First-principles data

Q: What does r2SCAN on HSE06 geometries give for Au replacing Si in zinc-blende SiC (3C polytype, charge +2, spin 1/2, about C3v symmetry, nucleus: C with 3 Si at 1.88 to 1.91 Å and 1 Au at 2.09 Å, 3.45 Å from the atom with the most spin, mean of 3 alike) (remark: in a test radical the isotropic part was over 25% off the all-electron value)?
A: The ¹³C Fermi contact term a is 8.57 MHz and the b(¹³C) (where A∥ = a + 2b) is 7.54 MHz.